DFT results

cubic Al3YF12 (space group Im-3m, #229) by DFT-r2SCAN -> ΔE_f -3.96 eV per atom
monoclinic Al3Ga2ScN6 (space group Cm, #8) by DFT-r2SCAN (remark: doubtful: it includes the strain energy of another functional's geometry) -> ΔE_mix vs. R3m GaAlN2 and R3m ScAlN2 12.44 meV atom⁻¹
(010) monoclinic ordered Zr0.5Ti0.5O2 surface (space group P2/c, #13), 11.0 Å film by DFT-HSE06 -> electron affinity χ 2.42 eV
hexagonal ordered Mo0.5W0.5Se2 (space group P-6m2, #187), As-on-Se substitution (AsSe) (next to 3 W), 1 in 16 by r2SCAN+D3(BJ) -> substitutional energy 1.59 eV
(11-20) trigonal Al2NP surface (space group P3m1, #156), 15.7 Å film by DFT-PBEsol (remark: doubtful: it includes the strain energy of another functional's geometry) -> E_surf 0.17 J m-2
cubic ordered CsMg0.5Zn0.5F3 (space group Fm-3m, #225) by DFT-PBEsol -> polycrystalline shear modulus in the Voigt-Reuss-Hill approximation 36.57 GPa, Hill Young's modulus E_H 94.10 GPa, highest phonon frequency at q = 0 for the cell used in the calculation 413.2 cm-1, ΔE_mix vs. Pm-3m CsMgF3 and Pm-3m CsZnF3 1.097 meV atom⁻¹, Hill-averaged Poisson ratio 0.287, longitudinal acoustic velocity (polycrystalline average) 4.795 km/s
IrO2 (space group P42/mnm), P substituting for O, 1 in 16 by DFT-PBE -> density of states within about 0.4 eV of the Fermi energy 0.482 states/eV per atom
rhombohedral ZrHfCN (space group R3m, #160), B-on-C substitution (BC), 1 in 7 by DFT-r2SCAN -> cell parameter a 3.269 angstrom, c 16.05 angstrom, avg. dopant–NN distance (6 neighbors) 2.322 angstrom, per-atom volume change ΔV/V_0 0.844 %
monoclinic Cd4ZnMgO6 (space group Cm, #8) by DFT-PBEsol -> average distance from Zn to its 4 nearest neighbors 1.972 angstrom, average distance from Cd to its 4 nearest neighbors 2.204 angstrom
cubic ordered InSb0.75P0.25 (space group P-43m, #215) by DFT (LDA) (remark: doubtful) -> polycrystalline shear modulus in the Voigt-Reuss-Hill approximation 20.14 GPa, Hill Young's modulus E_H 53.38 GPa, highest phonon frequency at q = 0 for the cell used in the calculation 279.1 cm-1, Hill-averaged Poisson ratio 0.326, Vickers hardness predicted by an empirical model 3.040 GPa, longitudinal acoustic velocity (polycrystalline average) 3.705 km/s
tetragonal iron monosulfide (space group P4/nmm, #129) by DFT (LDA) -> density of states within about 0.2 eV of the Fermi energy 0.508 states/eV per atom, avg. Fermi velocity v_F 3.265 10⁵ m/s
(110) tetragonal NiRuSi2 surface (space group P4/mmm, #123), 8.2 Å film by DFT-PBE -> vacuum work function 4.68 eV
(110) cubic metallic lithium surface (space group Fm-3m, #225), 10.7 Å film by DFT-r2SCAN -> density of states within about 0.2 eV of the Fermi energy 0.478 states/eV per atom
tetragonal ordered MgSn0.5Si0.5N2 (space group I-4, #82) by DFT-PBEsol -> cell parameter a 4.711 angstrom, c 8.798 angstrom, density 4.277 g/cm^3, nearest-neighbor distance averaged over all atoms 1.885 angstrom, min. internuclear distance 1.765 angstrom
rock-salt lead sulphide by HSE06@PBE -> calculated largest spacing between adjacent energy levels near the Fermi level 0.652 eV, calculated gap between the highest occupied and lowest unoccupied levels 0.652 eV; vs lab value: band gap = 0.41 eV (direct)
trigonal ZnPbSSe (space group P3m1, #156), Bi-on-Pb substitution (BiPb) (4-fold site), 1 in 8 by DFT (LDA) (remark: doubtful: the moment doesn't fit the electron count, so bands are partly filled on this k-mesh) -> net spin magnetic moment per cell 0.554 μ_B, largest single-site spin moment (m_max) 0.081 μ_B
orthorhombic PdKCsBr4 (space group Pmmm, #47) by DFT-PBE -> ε_s 5.9
monoclinic ordered WS0.5Se1.5 (space group C2/m, #12), sheet, 2 layers by DFT (LDA) (remark: doubtful) -> m_e* 0.75 m_0
(100) tetragonal MoZrTe8 surface (space group P422, #89), 6.6 Å film by revPBE -> calculated band-gap energy 0.00 eV
(10-10) 2H-aluminum monophosphide surface, 13.5 Å film by PBE0@PBE -> electron affinity χ 3.33 eV
(001) tetragonal Sn2Au surface (space group I4/mmm, #139), 19.4 Å film by DFT-PBEsol -> vacuum work function 4.37 eV
hexagonal boron nitride (space group P-6m2, #187), sheet, 3 layers by HSE06@PBE -> valence band maximum below the vacuum level 6.60 eV
Ga2S2Te (space group I41md), neutral Li interstitial, 30-atom cell, from the pure elements by PET-OMat-S (machine-learned potential) -> formation energy E_f -1.26 eV
(10-10) rhombohedral ordered PbS0.75Se0.25 surface (space group R-3m, #166), 4.9 Å film by DFT-PBE -> valence band maximum below the vacuum level 4.75 eV